Computed values

crystal; system; method; remark; ¹⁷O quadrupole coupling C_Q (eQV_zz/h) [MHz]
amorphous oxide with a metal composition of In:Ga:Zn = 4:2:3; "O atom (bonded to 2 In, 1 Ga and 1 Zn; 3.75 Å from the defect) at interstitial H (charge +1; as a hydroxyl; nearest metals Zn at 2.3 Å, Zn at 2.4 Å, Zn at 2.4 Å, In at 2.5 Å and Ga at 3.0 Å)"; LAK on r2SCAN geometries; "such values missed their lab check; a learned potential made the glass; the sign means little, as η is near 1"; 2.56
amorphous In-Ga-Zn oxide (In:Ga:Zn = 2:3:1); "O atom (bonded to 1 In, 1 Ga and 2 Zn; 3.91 Å from the defect) at an O vacancy holding one H (charge +1; as H on metal; the missing O was bonded to 1 In and 2 Ga; nearest metals Ga at 2.0 Å, In at 2.0 Å, Ga at 2.4 Å, Ga at 3.5 Å and Zn at 3.5 Å)"; HSE06 on r2SCAN geometries; "such values missed their lab check; a learned potential made the glass"; 2.93